B3LYP-D4/C-PCM run on aqueous cleavage of the Si-O bond of Si(OH)2-O in the ring Si(OH)2O(SiH2O)3 (a cluster model of SiO2) by HF2⁻, associative attack at 1 molar etchant, with 3 more water molecules included explicitly (remark: this method missed its lab check) finished: Gibbs energy rise at 25 °C (between the two points that set ωB97M-V's barrier) = 53.3 kJ/mol
r2SCAN run on MgAlSi (Pnma), r²SCAN geometry, b < a < c setting finished: product ρλ of resistivity and mean free path (constant mean free path, along a) = 38.6 ×10⁻¹⁶ Ω m², product ρλ of resistivity and mean free path (constant mean free path, along b) = 10.0 ×10⁻¹⁶ Ω m², product ρλ of resistivity and mean free path (constant mean free path, along c) = 12.9 ×10⁻¹⁶ Ω m², product ρλ of resistivity and mean free path (constant mean free path, from the conductivity's mean over directions) = 14.8 ×10⁻¹⁶ Ω m²
B2GP-PLYP-D3(BJ)//ωB97X-D3(BJ) run on gas-phase ion-pair formation e⁻ + GaHMeCl → GaMeCl⁺ + H⁻ + e⁻ (remark: not checked against measurements) finished: thermochemical threshold energy at 0 K = 9.68 eV
r²SCAN + Boltzmann transport with a constant mean free path run on Sr4In2N (I41/amd), relaxed using the r2SCAN functional (remark: this method missed its lab check; so anisotropic that a polycrystal's value can lie far from the mean) finished: ordinary weak-field Hall coefficient at 295 K (negative if electron-like) (field along a) = 20.3 ×10⁻¹⁰ m³/C, ordinary weak-field Hall coefficient at 295 K (negative if electron-like) (field along c) = 9.51 ×10⁻¹⁰ m³/C, ordinary weak-field Hall coefficient at 295 K (negative if electron-like) (averaged over directions) = 16.7 ×10⁻¹⁰ m³/C
harmonic transition-state theory on rev-vdW-DF2 run on the reaction iPr-amd* → CH3CH(CH2)NC(CH3)NCH(CH3)CH3* + H* on Al/Co-terminated CoAl(110), iPr-amd: N,N'-diisopropylacetamidinate (remark: this method missed its lab check on barriers; the program warned about an electronic state) finished: log10 of the forward rate constant in s⁻¹ (200 °C) = 10.4, log10 of the forward rate constant in s⁻¹ (300 °C) = 10.9, log10 of the forward rate constant in s⁻¹ (400 °C) = 11.3, log10 of the backward rate constant in s⁻¹ (300 °C, per site at unit coverages) = 3.4
r2SCAN run on a-In–Ga–Zn–O with cation ratio In:Ga:Zn = 1:2:1, H atom (neighbours Zn at 1.61 Å (which has 3 O), In at 2.17 Å (5 O); nearest O at 2.42 and 2.53 Å) at interstitial H (charge -1; as H on metal; nearest metals Zn at 1.6 Å, In at 2.2 Å, Ga at 2.2 Å, Ga at 3.3 Å and Zn at 3.6 Å) (remark: such values missed their lab check, which had only other elements; a learned potential made the glass; usually not the lowest form at this charge; includes a lasting rearrangement of the glass) finished: quadrupole coupling C_Q of ²H = 0.063 MHz, field-gradient asymmetry η = 0.31
harmonic transition-state theory on RPBE//rev-vdW-DF2 run on elementary step SiCl3I* + * → SiCl2I* + Cl* on tetragonal MoSi2(112) with Si termination finished: log10 of the backward rate constant in s⁻¹ (300 °C, per site at unit coverages) = -5.8, log10 of the reaction probability per collision from the gas (300 °C) = -12.5
RPBE ΔSCF on r²SCAN+rVV10 geometries run on pristine Co(0001), F atom (in F5Mo; bonded to Mo) of reacted MoF6 (split into F5Mo (on Co) and F (on Co)), θ = 1.19 nm⁻² (remark: its lab check passed, but had no case like this; other products may be lower) finished: core-level F 1s binding energy (from the Fermi level, calibrated to one measured line) = 683.57 eV
r²SCAN on HSE06 geometries run on IGZO (P2/m), N_i defect, Ga and Zn arranged in rows, +1 charge state, total spin 1, symmetry close to Cs (remark: this charge is never the stable one) finished: net spin on all the Ga atoms = 0.01 electrons, net spin on all the In atoms = 0.07 electrons, net spin on all the N atoms = 1.17 electrons, net spin on all the O atoms = 0.75 electrons, net spin on all the Zn atoms = 0.00 electrons
scalar-relativistic r²SCAN run on isolated neutral Al–Bi diatomic system, lowest state found, referenced to the free atoms (remark: not checked against measurements) finished: interaction energy (0.6 Å apart) = 917.0 eV, interaction energy (0.7 Å apart) = 556.8 eV, interaction energy (0.8 Å apart) = 345.8 eV, interaction energy (0.9 Å apart) = 215.8 eV
r2SCAN run on a-In–Ga–Zn–O with cation ratio In:Ga:Zn = 1:3:2, Ga atom (bonded to 4 O; 3.22 Å from the defect) at an O vacancy holding one H (charge +1; as H on metal; the missing O was bonded to 1 In, 1 Ga and 2 Zn; nearest metals Ga at 1.8 Å, Zn at 1.9 Å, In at 2.4 Å, Zn at 2.6 Å and Ga at 3.6 Å) (remark: not checked against measurements; a learned potential made the glass; without the cell's charged background, about 0.2 eV higher per unit of positive charge; with the core hole its sign may differ) finished: initial-state Ga 1s binding-energy shift (relative to its element's mean in the defect-free film) = -0.04 eV, initial-state Ga 1s binding-energy shift (relative to the same atom without the defect) = -0.13 eV
r2SCAN run on ordered Hf0.5Zr0.5O2 (Pc), Co_Hf defect, spin magnetic moments of 3 and 2 μB in charge states -2 and -3, respectively (remark: a real capture probably passes through an excited state; the host also self-traps holes; from an extrapolated curve; such barriers missed their lab check, and real ones can be far lower) finished: Marcus capture barrier (hole capture at charge -3) = 2.32 eV
HSE06 run on undercoordinated Si site (one dangling bond, three bonds to O) occupied by P instead of Si near the interface of SiO2 on {0001}-oriented 4H-SiC, 4.6 Å into a-SiO2 from interface 1, SiO2/4H-SiC(0001) (Si face) (remark: one site in one model) finished: net spin moment (charge state +1) = 1 μB, length of the P atom's shortest bond, to O (charge state +1) = 1.525 Å, intrinsic atomic orbital (IAO) charge of the P atom (charge state +1) = 1.80 e, largest Hirshfeld spin of one atom, on P (charge state +1) = 0.61 μB
r2SCAN run on a-In–Ga–Zn–O with cation ratio In:Ga:Zn = 4:1:1, O atom (bonded to 4 In; 3.09 Å from the defect) at interstitial H (charge -1; as a hydroxyl; nearest metals In at 2.6 Å, In at 2.6 Å, Zn at 2.7 Å, In at 2.8 Å and In at 2.8 Å) (remark: not checked against measurements; a learned potential made the glass; metals trap two of the electrons, and in HSE06 such forms are almost never as stable as charge +1; without the cell's charged background, about 0.2 eV higher per unit of positive charge; with the core hole its sign may differ) finished: initial-state O 1s binding-energy shift (relative to its element's mean in the defect-free film) = 0.13 eV, initial-state O 1s binding-energy shift (relative to the same atom without the defect) = 0.26 eV
r2SCAN run on near-interface Ge dangling bond with three Ge back-bonds at GeO2/Ge(001) in model 2, d = 0.0 Å into Ge from interface 2, εF at EV of Ge, vs. H2 molecules (remark: one site in one model; not checked against measurements) finished: formation energy from the H-passivated site (charge +1) = 1.22 eV, formation energy from the H-passivated site (charge 0) = 0.69 eV, formation energy from the H-passivated site (charge -1) = 0.53 eV
harmonic transition-state theory on rev-vdW-DF2 run on reaction Ru(EtCp)(dmpd)* → Ru(EtCp)* + dmpd* on Ru(0001) precovered with 7.5 O per nm², 1.59 nm² cell, dmpd: 2,4-dimethylpentadienyl (remark: this method missed its lab check on clean surfaces' barriers; the path may rise further; only an estimate, as no saddle converged; may be too fast, as any rise to the separated fragments isn't counted) finished: log10 of the forward rate constant in s⁻¹ (200 °C) = -10.2, log10 of the forward rate constant in s⁻¹ (300 °C) = -5.9, log10 of the forward rate constant in s⁻¹ (400 °C) = -2.8, log10 of the reaction probability per collision from the gas (300 °C, if the layer doesn't block it) = -11.7